Ag2MgSnSe4 in I-42m by r2SCAN+rVV10 -> main component Vzz of the EFG tensor at Ag -3.61 ×10²¹ V/m², silver electric field gradient (EFG) asymmetry parameter 0.00, main component Vzz of the EFG tensor at Mg 0.51 ×10²¹ V/m², magnesium electric field gradient (EFG) asymmetry parameter 0.00, absolute value of eQV_zz/h at the magnesium nucleus 2.47 MHz, position of the highest-frequency peak in the magnesium NQR spectrum 0.741 MHz
cesium hexachloroprotactinate(IV) (Cs2PaCl6) in P-3m1 by r2SCAN+rVV10 -> conduction-band effective mass 11.00 m0